Simulation summary

Compound, Case, Theory, Remark, Result
a-Si₃N₄ with 4.3 NH₂/nm² and 4.3 NH/nm², "reaction RuCpEt(CO)2 → Ru(C5H5)Et(CO)* + CO (RuCpEt(CO)2 = dicarbonyl(cyclopentadienyl)(ethyl)ruthenium), simulation cell cross-section 1.16 nm²", HSE06-D3(BJ)//r2SCAN+rVV10, "r2SCAN+rVV10 missed its lab check on barriers; an approximate top, which may be no true saddle; its edge-sharing tetrahedra may be unusually reactive; one patch of a glass that a learned potential made; the slab has a lower form", activation energy from the adsorbed state 2.24 eV; transition-state energy relative to the separated reactants 1.33 eV
amorphous In-Ga-Zn oxide (In:Ga:Zn = 1:1:2), "Ga atom (bonded to 4 O at 1.81 to 1.93 Å), defect-free, quenched sample 3", DFT (r2SCAN), such values missed their lab check; a learned potential made the glass, C_Q (e²qQ/h) of ⁷¹Ga 19.8 MHz; electric field gradient asymmetry parameter 0.50
reaction Rh(C₂H₅)(PF₃)₂* + H* → Rh(PF₃)₂* + C₂H₆* on the Al/Rh-terminated RhAl(110) surface, -, RPBE//rev-vdW-DF2, this method puts whole depositions too far uphill, energy of reaction with all species adsorbed separately -1.17 eV
"Ti-doped m-HfO₂ (P21/c), 6.25 cat% Ti", "epitaxially strained to the (111) plane of the polar phase at +3% biaxial strain, in its own lowest-energy orientation, single Hf₃₀Ti₂O₆₄ SQS", r2SCAN+rVV10, not checked against measurements, theoretical energy band gap (counting any defect levels) 3.5 eV
reaction Al(MeCp)I2* → AlI2* + (MeCp)* on Al/Sc-terminated Al3Sc(111), -, rev-vdW-DF2, this method missed its lab check, Ea from the adsorbed reactant 0.20 eV; ETS relative to the gas-phase reactant -2.28 eV
rutile (TiO₂), "hydrogen at an interstitial site (Hᵢ), charge 0, spin 1/2, about C1 symmetry, nucleus: Ti with 6 O at 1.97 to 2.12 Å, with the most spin", r2SCAN on HSE06 geometries, "hardly checked against measurements for such a metal; the orbital term is left out, and may be large; in a test radical the isotropic part was over 25% off the all-electron value", ⁴⁷Ti anisotropic hyperfine coupling b (A∥ = a + 2b) 8.83 MHz
decomposition of the HCl adsorbate to Cl and H adatoms on mixed Al/Ir-terminated IrAl(110), -, harmonic transition-state theory on optB88-vdW//rev-vdW-DF2, the same calculation in rev-vdW-DF2 missed its lab check on barriers; the saddle is mainly another motion than the bond's breaking, "200 °C forward rate constant, log10(k/s⁻¹) 11.4; 300 °C forward rate constant, log10(k/s⁻¹) 11.5; 400 °C forward rate constant, log10(k/s⁻¹) 11.6; log₁₀(k_−1/s⁻¹), reverse step, per site with θ = 1 for each reacting adsorbate, T = 300 °C 0.5; log10 of the reaction probability per incident gas molecule at 300 °C -0.3"
"hydroxylated monoclinic ZrO2(-111), with 4.5 bridging OH per nm²", "reaction (O)2Zr(NMe2)2* + H2O → (O)2Zr(NMe2)(OH)* + HNMe2 (co-reactant's ligand exchange; following O-H* + Zr(NMe2)4 → O-Zr(NMe2)3* + HNMe2 and then O-H* + O-Zr(NMe2)3* → (O)2Zr(NMe2)2* + HNMe2; the grafted Zr is bonded to four O of the surface), 1.33 nm² cell", ωB97M-V//r2SCAN+rVV10, r2SCAN+rVV10 missed its lab check on barriers; a higher saddle may lie on the way; the saddle covers only a later part of the step, "activation barrier from the start of the path 0.30 eV; transition-state energy relative to the separated reactants -1.22 eV; reverse barrier from an intermediate 0.37 eV; overall activation energy, largest rise from any state to a later one, with desorption included 1.69 eV"
"SiO₂(101) (α-cristobalite, 4.9 single silanols/nm²)", "reaction O-H* + Si2H6 → O-SiH2(SiH3)* + H2 (first ligand exchange), slab area 1.63 nm² per cell", r2SCAN+rVV10, -, theoretical initial band gap Eg of the thin slab with its surface states 6.71 eV; theoretical band gap Eg of the thin slab with surface states at the transition-state geometry 4.94 eV
reaction Ru(dmpd)2* + O* → Ru(CH3C(CH2)CHC(CH2)CH2)(dmpd)* + OH* on Ru(10-15), "dmpd: 2,4-dimethylpentadienyl", RPBE//rev-vdW-DF2, a much lower path may exist, transition-state energy relative to the separately adsorbed reactants 2.35 eV
gas-phase dissociation NbMe5 → NbMe4 + CH3, -, r2SCAN-D4//ωB97X-D3(BJ), not checked against measurements, bond dissociation energy at 0 K 1.84 eV
the gas-phase ion-pair formation e⁻ + La(iPrCp)3 → La(iPrCp)2⁺ (rearranged) + iPrCp⁻ + e⁻, -, r2SCAN-D4//ωB97X-D3(BJ), not checked against measurements, thermochemical onset at 0 K 6.60 eV
hexagonal La₂O₃, "nitrogen at the oxygen position (N(O)), lowest-energy structure taken separately for each charge", DD-r2SCAN, not checked against measurements, "lowest diagonal component of the elastic dipole tensor in its principal axes, for charge state -1 and a Fermi level at the valence band edge (positive if it swells the crystal) 0.9 eV; second-largest principal value of the elastic dipole tensor Pij at q = -1 with the Fermi level at the valence band edge (positive sign for expansion) 4.5 eV; maximum eigenvalue of the elastic dipole tensor Pij for q = -1 and EF = E_VBM (positive = expansive) 4.5 eV"
reaction Ir(acac)(CO)2* → Ir(CH3C(O)CC(CH3)O)(CO)2* + H* on Ir(111) precovered with 7.4 O per nm², "1.61 nm² cell, acac: acetylacetonate", rev-vdW-DF2, this method missed its lab check on clean surfaces' barriers, Ea from the adsorbed reactant 1.23 eV; ETS relative to the gas-phase reactant -0.23 eV; ΔETS relative to the clean surface (gas-phase reference for both) 1.73 eV
gas-phase ion-pair formation e⁻ + InMe2 → InMe⁺ + CH3⁻ + e⁻, -, ωB97M-V//ωB97X-D3(BJ), not checked against measurements, thermochemical onset at 0 K 8.47 eV
bare (001) surface of C54-TiSi₂, "Si atom (bonded to 2 N and 2 C) of intact adsorbed SiMe2(NMe2)2, θ = 0.64 nm⁻²", RPBE ΔSCF on r2SCAN+rVV10 geometries, "not checked against measurements; the thin slab distorts; the surface is metastable, as it has a lower form; the hole is probably overscreened in this small cell", "core-level Si 2p3/2 binding-energy shift (relative to Si bonded to 2 N and 2 C in gaseous SiMe2(NMe2)2, after adding the adsorbate-free surface's work function) -0.09 eV"